First-principles data

With ωB97X-D3(BJ), we obtain for gaseous Cu(nacnac)(N2) (name: (N,N'-dimethyl-2,4-pentanediiminato)(dinitrogen)copper) a Hirshfeld charge of the copper atom of 0.38 e, a Hirshfeld charge on the N,N'-dimethyl-2,4-pentanediiminato ligand of -0.36 e and a Hirshfeld charge on the dinitrogen ligand of -0.02 e.
Calculations on a Mo atom (bonded to 2 O and 2 Cl, and to 2 N of the surface) of intact adsorbed MoO2Cl2 on GaN(10-10), with one NH2 on each top Ga and one H on each top N (coverage 1.01 per nm²) with r2SCAN on r2SCAN+rVV10 geometries yield a ground-state Bader charge of Mo of 2.53 e.
With rev-vdW-DF2//r2SCAN+rVV10, we obtain for the reaction HCl(g) → HCl(surface, split or whole) on initially clean, siloxane-terminated α-quartz SiO2(0001) surface after adsorption of 2.8 HCl molecules per nm² (cell area 1.44 nm²) (remark: not checked against measurements; a rebuilt layer, which a real surface needn't reach) a mean reaction energy between zero coverage and this coverage of -0.75 eV and a mean ΔE_rxn from 1.4 nm⁻² up to this coverage of -0.67 eV.
Calculations on Se on Si's site at the perfect screw dislocation in Si (elemental silicon) in Fd-3m (Burgers vector 1/2⟨110⟩, line along ⟨110⟩, core structure: glide set, reconstructed with a double period, one defect per 15.4 Å of line) with r²SCAN (remark: this method missed its lab check; the clean core has a lower form, which was corrected for) yield a binding energy to the dislocation (positive = attractive) at a Fermi level 0.21 eV above the VBM of 0.97 eV and a binding energy to the dislocation (positive = attractive) at a Fermi level 0.57 eV above the VBM of 1.19 eV.
Calculations on the reaction AlMe2* → AlMe* + Me* (further dissociation; following AlMe3 → AlMe2* + Me*; the grafted Al is bonded to three O of the surface) on clean α-Al2O3(0001) surface (surface supercell of 1.37 nm²) with r2SCAN+rVV10 (remark: not checked against measurements; other bonds change too) yield an activation energy of the reverse reaction of 0.37 eV.
Calculations on a pair made of Sc at the Hf position and a H interstitial defect in HfO2 (hafnium dioxide) in Pca21 (charge -1, spin 1/2, about C1 symmetry, nucleus: O with 4 Hf at 2.11 to 2.27 Å, 2.7 Å from the atom with the most spin) with DD-PBE0 on HSE06 geometries (remark: this charge is never the stable one; the electron may be partly the host's own; the sign means little, as η is near 1) yield a quadrupolar coupling constant χ of oxygen-17 of -1.14 MHz.
Calculations on an O atom (bonded to 1 In, 1 Ga and 1 Zn; 3.10 Å from the defect) at an O vacancy holding one H (charge -1; as H on metal; the missing O was bonded to 2 In and 2 Zn; nearest metals Zn at 1.8 Å, Zn at 2.0 Å, In at 2.1 Å, In at 2.6 Å and Zn at 3.8 Å) in non-crystalline InGaZnO4 with HSE06 on r2SCAN geometries (remark: such values missed their lab check; a learned potential made the glass; it may ionize in a larger cell; metals trap two of the electrons, and in HSE06 such forms are almost never as stable as charge +1) yield a ¹⁷O quadrupole coupling constant (C_Q) of 6.20 MHz.
With ωB97M-V/C-PCM//B3LYP-D4, we obtain for the aqueous cleavage of the Si-O bond of Si(OH)3-OH by OH⁻ (1 further explicit water, etchant at 1 mol/L, associative path) (remark: this method missed its lab check; with so few waters the separated reactants lie too high, so the etchant seems too reactive) a free energy of the pre-reaction complex with respect to the isolated reactants at 25 °C of -38.1 kJ/mol, a ΔG_TS1 referenced to the separate reactants (Si–O bond making and H transfer, T = 25 °C) of 4.4 kJ/mol, a Gibbs free energy of the intermediate (adduct) relative to the separated reactants at 25 °C of -24.8 kJ/mol, a relative Gibbs energy of TS2 (Si-O cleavage and H transfer, 25 °C, separated reactants = 0) of 4.1 kJ/mol and a Gibbs free energy change from the separated reactants to the product complex at 25 °C of -37.0 kJ/mol.